Computed values

When the hafnium titanium tantalum nitride HfTiTaN3 (P3m1) is calculated with PET-MAD-S 1.6 (machine-learned potential) (remark: without LO-TO splitting), the highest Γ-point phonon frequency is 558 cm⁻¹.

When Si2GeN4 (P21/m) is calculated with DFT (PBEsol) (remark: without LO-TO splitting), the highest Γ-point phonon frequency is 1010 cm⁻¹.